Computed values

| formula | symmetry | system | method | remark | result |
|---|---|---|---|---|---|
| Ge2 S4 Se4 Si1 Sn1 | Pm | point defect V(S) (q = 0) (next to 1 Ge and 2 Si), 24-atom host supercell, chemical potentials taken from the elemental phases | LDA | doubtful: it includes the strain energy of another functional's geometry | E_form 1.43 eV |
| In3 Ru1 | P4_2/mnm | (0 0 1) slab, 3.6-Å-thick slab | r2SCAN | - | electron work function 4.19 eV |